Calculated properties

Hf2Rh intermetallic [I4/mcm]; PBE; crystallographic density D_x 12.92 g/cm^3; E_coh 6.74 eV per atom; DOS at the Fermi level 1.33 per eV per atom
cesium sodium ruthenium oxide (CsNaRu2O6) [P-31m]; r2SCAN+rVV10; crystallographic density D_x 4.60 g/cm^3; energy relative to competing phases 20 meV atom⁻¹; E_coh 4.66 eV per atom
LaCuBi2 intermetallic [P4/nmm]; r2SCAN; volume per atom 27 A^3/atom
LiBe6H13 [P21/c]; r2SCAN; crystallographic density D_x 0.77 g/cm^3
W4Co3 intermetallic [P6/mmm]; r2SCAN; formation energy per atom 0.2 eV per atom
Li2MnPt2 [I4/mmm]; r2SCAN; volume per atom 14 A^3/atom
copper chloride (Cu3Cl4) [I-42m]; r2SCAN+rVV10; computed energy band gap 0.0 eV
potassium iron chloride (K3Fe2Cl9) [C2]; r2SCAN+U+rVV10; largest atomic magnetic moment 3.97 Bohr magnetons; saturation magnetic polarisation J_s 0.00 T; energy by which FM order is favored over the best competing order -56 meV per magnetic atom
Cu2AlBS4 [Pc]; HSE06; computed min. direct gap 3.48 eV
Ba3Pb4Te5Se2 [I4/mmm]; HSE06; computed energy band gap 1.5 eV
magnesium zinc nitride (Mg3Zn3N4) [I2_13]; HSE06; computed min. direct gap 1.86 eV; crystallographic density D_x 4.58 g/cm^3
1T'-tantalum ditelluride [C2/m]; r2SCAN; formation energy per atom -0.4 eV per atom
Li2ZrAs2 [P-3m1]; r2SCAN; net spin moment 0.0 μ_B/atom
SrCu3 [R-3m], no spin; r2SCAN; formation energy per atom -0.1 eV per atom
magnesium tantalum sulfide (MgTa2S4) [C2/m]; r2SCAN; net spin moment 0.0 μ_B/atom
sodium strontium yttrium selenide (NaSr2YSe4) [Cmmm]; r2SCAN; formation energy per atom -2.2 eV per atom